DFT results

Formula; Space group; System; Functional; Formation energy [eV per atom]; experimental value
α-PbO2-type zinc(II) fluoride; -; -; r²SCAN; -2.6; ZnF2 (P42/mnm): formation enthalpy = -764.9 kJ/mol, or -2.643 eV/atom (298 K)
rhombohedral tetraaluminium tricarbide; -; -; r²SCAN; -0.2; formation enthalpy = -215.8 kJ/mol (298 K)
Cu2BeSiS4; I-42m, tetragonal; -; r²SCAN; -0.7; -
Y4Zr3O12; P1; no spin; r²SCAN; -3.8; -
Ni4TiGeO8; F-43m, cubic; -; HSE06; -1.9; -
Sc2IrO6; P4_2/mnm, tetragonal; -; r²SCAN; -2.4; -
MnFeSiO4; Pnma; -; r2SCAN+U; -2.4; -
Zr2S3; C2/m, monoclinic; -; PBEsol; -1.7; -
Th4BS3; Cmmm, orthorhombic; -; r²SCAN; -1.7; -
β-sodium ferrite; -; -; r2SCAN+U; -1.8; formation enthalpy = -698.3 kJ/mol, or -1.809 eV/atom (orthorhombic, 298 K)
Zn2SeS; P-4m2, tetragonal; -; r²SCAN; -0.9; -
Ca3Ni3Al; Cmcm, orthorhombic; -; r²SCAN; -0.2; -
Li2GeN2; P21/c; -; r²SCAN; -0.5; -
GdNi2Ga; Pnma; -; r²SCAN; -0.5; -
Sm4InSe2; Cmcm, orthorhombic; -; r2SCAN+rVV10; -1.4; -
K7O2Cl3; I4/mmm; -; r2SCAN+rVV10; -1.7; -